First-principles data

B1 Co1 in P6<sub>3</sub>/mmc, No. 194, using the IrB cell parameters by HSE06 (remark: doubtful) → magnetic moment 0.00 μB/atom
Ba1 Pb1 Se2 in P4/mmm, No. 123 by rSCAN → hole mass (harmonic mean over directions) 0.212 m_e
TiIrZnAl in F-43m by CAM-B3LYP → calculated smallest direct gap 3.708 eV
Ga1 Si1 Ti6 in Pm-3, No. 200 by SG4 → volume 15.4 Å³/atom
KNa2Cu3P2 in R-3m by PET-OMAD-S (machine-learned potential) → lowest optical phonon at the zone centre (negative if imaginary) 101.2 cm⁻¹
γ-TiAl by LDA → density of states within about 0.2 eV of the Fermi level 0.948 states/eV per atom, mean Fermi velocity 3.540 10⁵ m/s
Co4 Nb1 Ni1 in F-43m, No. 216 by HSE06 → volume 12.3 Å³/atom
Al1 Cu1 Ga1 in P4/nmm, No. 129 by PET-MAD-S 1.6 (machine-learned potential) → formation energy -0.15 eV/atom
Ag1 Ga1 Sr1 Zn2 in Imm2, No. 44 by PET-OMAD-S (machine-learned potential) → bulk modulus 57 GPa
Ga1 Li1 Se4 Zn2 in I-42m, No. 121 by HISS → calculated smallest direct gap 3.218 eV, hole mass (harmonic mean over directions) 0.431 m_e, shear modulus (Hill average) 26.58 GPa, Young's modulus (Hill average) 68.66 GPa, elastic constant C11 76.93 GPa, elastic constant C12 40.77 GPa
Ba2 O6 Sn1 Zr1 in Fm-3m, No. 225 by optPBE-vdW → highest zone-centre vibration of the computed cell 741.7 cm⁻¹
As2 Pb1 Rb2 in Ibam, No. 72 by PBEsol → hole mass (harmonic mean over directions) 1.115 m_e, shear modulus (Hill average) 5.73 GPa, Young's modulus (Hill average) 15.52 GPa, highest zone-centre vibration of the computed cell 191.1 cm⁻¹, Poisson's ratio (Hill average) 0.355, longitudinal speed of sound in a polycrystal 2.330 km/s
Ga1 N6 Sc4 Y1 in P-3m1, No. 164 by HSE06 → calculated band gap 1.20 eV
Mo1 Ni1 O3 in R-3, No. 148, +1% biaxial strain parallel to (0001) by PBEsol (remark: without LO-TO splitting) → highest zone-center phonon 618 cm-1
B1 Ca1 Mg2 N3 in P6<sub>3</sub>/mmc, No. 194, -1.5% biaxial strain parallel to (0001) by PBEsol → volume 13.8 Å³/atom
Cu1 Na1 Se1 in P6<sub>3</sub>/mmc, No. 194 by PBEsol → shear modulus (Hill average) 22.86 GPa, Young's modulus (Hill average) 58.39 GPa, elastic constant C11 129.3 GPa, elastic constant C12 61.56 GPa, elastic constant C13 16.66 GPa, elastic constant C33 37.57 GPa